Q: What does HSE06 give for the aluminum–hydrogen complex (Al_Si–H_i) in Si2N2O (disilicon dinitride oxide) in Cmc21, #36 (charge +1, spin 1/2, about C1 symmetry, nucleus: O with 2 Si at 1.60 to 1.64 Å, 2.64 Å from the atom with the most spin)?
A: The site-projected net spin of p character (PAW sphere) is 0.027 electrons.

Task: estimate the harmonic transition-state theory on r2SCAN+rVV10//rev-vdW-DF2 result for CH2C* dissociation into CH2* and C* on Mo(321) (remark: the same calculation in rev-vdW-DF2 missed its lab check on barriers).
Answer: decadic logarithm of the forward rate coefficient in s⁻¹ at 200 °C 1.3, decadic logarithm of the forward rate coefficient in s⁻¹ at 300 °C 3.5, decadic logarithm of the forward rate coefficient in s⁻¹ at 400 °C 5.0 and log10 of the backward rate constant in site⁻¹ s⁻¹ at 300 °C and unit coverages 3.8

Q: What does r2SCAN-D4//PBE0-D3(BJ) give for the gas-phase reaction Ir(thd)(CO)2 → Ir(CO)2 + thd (thd: 2,2,6,6-tetramethyl-3,5-heptanedionato) (remark: not checked against measurements; spin-orbit coupling is treated only roughly)?
A: The BDE_298 is 456.7 kJ/mol.

Task: estimate the HSE06 ΔSCF on r2SCAN+rVV10 geometries result for a surface Al atom (bonded to 3 O, and to I of the adsorbate; 0.6 Å above the adsorbate-free surface's top heavy atom; one of 2 alike) beside reacted SiH2I2 (split into SiH (on O), H (on Al) and 2 × I (on Al)) on clean α-Al2O3(0001) slab (coverage 0.73 × 10¹⁴ cm⁻²) (remark: its lab check passed, but had no case like this; other products may be lower).
Answer: Al 2p3/2 core-level shift with respect to the substrate line -0.42 eV